Simulation summary

Sn2HfSiO6 [R3, no. 146], sheet, 1L; rMS-RPBEl; ionization energy: 5.56 eV
HfTa4Sb4 [I4/m, no. 87]; PET-MAD-S 1.6 (machine-learned potential); volume: 21.5 Å³/atom
Hf2Ga5(100) surface [P4/mbm, no. 127], 9.3-Å-thick slab; r2SCAN; work function: 3.99 eV
CsLaPbF6 [P321, no. 150]; B3LYP; calculated band gap: 6.65 eV